DFT results

SiTi₂Zn₅ [Pbam], (100) facet, 8.2 Å thick by GGA-PBEsol -> mean nearest-neighbour distance 2.537 angstrom, slab thickness d between the centres of the outermost atoms 7.564 angstrom, shortest interatomic distance 2.474 angstrom
Y3N2 [R-3m], (11-20) surface, 3.5 Å film by r²SCAN -> mean nearest-neighbour distance 2.185 angstrom, slab thickness d between the centres of the outermost atoms 1.854 angstrom, shortest interatomic distance 2.162 angstrom
CaGaZn₃ [I4mm], (100) facet, 8.3 Å thick by r²SCAN -> mean nearest-neighbour distance 2.573 angstrom, slab thickness d between the centres of the outermost atoms 6.592 angstrom, shortest interatomic distance 2.377 angstrom
Zr3N2 [R-3c], (0001) surface, 10.4 Å film by r²SCAN -> mean nearest-neighbour distance 2.179 angstrom, slab thickness d between the centres of the outermost atoms 9.546 angstrom, shortest interatomic distance 2.051 angstrom
Co₂Fe₂Mn₃ [R3m], (11-20) facet, 3.6 Å thick by GGA-PBEsol (remark: doubtful) -> mean nearest-neighbour distance 2.341 angstrom, slab thickness d between the centres of the outermost atoms 2.738 angstrom, shortest interatomic distance 2.245 angstrom
NiYZn₃ [P2₁/m], (100) facet, 12.1 Å thick by r²SCAN -> mean nearest-neighbour distance 2.452 angstrom, slab thickness d between the centres of the outermost atoms 10.97 angstrom, shortest interatomic distance 2.294 angstrom
InLa₈Mg₂ [C2/m], (001) facet, 22.8 Å thick by r²SCAN -> mean nearest-neighbour distance 3.365 angstrom, slab thickness d between the centres of the outermost atoms 21.38 angstrom, shortest interatomic distance 3.244 angstrom
Ta2RuNiSi2 [R3m], (11-20) surface, 10.2 Å film by r²SCAN -> mean nearest-neighbour distance 2.409 angstrom, slab thickness d between the centres of the outermost atoms 8.205 angstrom, shortest interatomic distance 2.281 angstrom
N₂NbY [Pnma], (010) facet, 6.5 Å thick by r²SCAN -> mean nearest-neighbour distance 2.098 angstrom, slab thickness d between the centres of the outermost atoms 4.776 angstrom, shortest interatomic distance 1.950 angstrom
Fe3Co2Pt4 [C2/m], (100) surface, 7.9 Å film by GGA-PBEsol -> mean nearest-neighbour distance 2.506 angstrom, slab thickness d between the centres of the outermost atoms 6.319 angstrom, shortest interatomic distance 2.467 angstrom
ordered CdSe₀.₂Te₀.₈ [I-4m2], (100) facet, 6.8 Å thick by r²SCAN -> mean nearest-neighbour distance 2.744 angstrom, slab thickness d between the centres of the outermost atoms 5.058 angstrom, shortest interatomic distance 2.624 angstrom
Ni₄P₂Yb [P4₂/mnm], (001) facet, 8.8 Å thick by r²SCAN -> mean nearest-neighbour distance 2.303 angstrom, slab thickness d between the centres of the outermost atoms 7.472 angstrom, shortest interatomic distance 2.172 angstrom
BaRhCu2 [R3m], (11-20) surface, 8.6 Å film by r²SCAN -> mean nearest-neighbour distance 2.547 angstrom, slab thickness d between the centres of the outermost atoms 7.252 angstrom, shortest interatomic distance 2.434 angstrom
Ge₂NiY [Cmcm], (100) facet, 4.0 Å thick by r²SCAN -> mean nearest-neighbour distance 2.468 angstrom, slab thickness d between the centres of the outermost atoms 2.719 angstrom, shortest interatomic distance 2.339 angstrom
La2Fe2Al2C [C2/m], (010) surface, 4.2 Å film by r²SCAN -> mean nearest-neighbour distance 2.142 angstrom, slab thickness d between the centres of the outermost atoms 2.628 angstrom, shortest interatomic distance 1.735 angstrom
MgPd₄Pt [Cmmm], (010) facet, 11.6 Å thick by r²SCAN -> mean nearest-neighbour distance 2.731 angstrom, slab thickness d between the centres of the outermost atoms 9.663 angstrom, shortest interatomic distance 2.714 angstrom
BiSSbTe₂ [Cm], nanosheet, 1 layer thick by rev-vdW-DF2 -> mean nearest-neighbour distance 2.895 angstrom, thickness excluding van der Waals radii 7.295 angstrom, cell parameter a 4.208 angstrom, cell parameter along the b axis 7.295 angstrom
scrutinyite (O₂Pb), (010) facet, 5.9 Å thick by r²SCAN -> mean nearest-neighbour distance 2.104 angstrom, slab thickness d between the centres of the outermost atoms 4.904 angstrom, shortest interatomic distance 2.093 angstrom
ordered MoGe₀.₅Si₁.₅ [P4mm], (110) facet, 4.6 Å thick by r²SCAN -> mean nearest-neighbour distance 2.511 angstrom, slab thickness d between the centres of the outermost atoms 2.662 angstrom, shortest interatomic distance 2.476 angstrom
Mo₆Ti [Fmmm], (010) facet, 11.1 Å thick by r²SCAN -> mean nearest-neighbour distance 2.669 angstrom, slab thickness d between the centres of the outermost atoms 9.144 angstrom, shortest interatomic distance 2.623 angstrom
Nb [Cccm], (001) surface, 4.8 Å film by r²SCAN -> mean nearest-neighbour distance 2.632 angstrom, slab thickness d between the centres of the outermost atoms 2.165 angstrom, shortest interatomic distance 2.632 angstrom
Pt₃Ti₂Zn₂ [R-3m], (0001) facet, 13.2 Å thick by r²SCAN -> mean nearest-neighbour distance 2.565 angstrom, slab thickness d between the centres of the outermost atoms 11.74 angstrom, shortest interatomic distance 2.526 angstrom
PtS₄Se₂Sn₂ [Cm], nanosheet, 1 layer thick by HSE06+D3 -> mean nearest-neighbour distance 2.486 angstrom, thickness excluding van der Waals radii 3.067 angstrom, cell parameter a 3.654 angstrom, cell parameter along the b axis 18.87 angstrom
CuO₈P₂Sr₂ [C2/m], (001) facet, 18.8 Å thick by HSE06 (remark: not the ground state) -> mean nearest-neighbour distance 1.707 angstrom, slab thickness d between the centres of the outermost atoms 17.17 angstrom, shortest interatomic distance 1.506 angstrom